First-principles data

crystal & space group & case & theory & density of states within about 0.4 eV of the Fermi energy [states/eV per atom] \\
\hline
CaLa2Te3 & No. 164 & neutral La_i center, periodic cell with 24 atoms & WC & 0.596 \\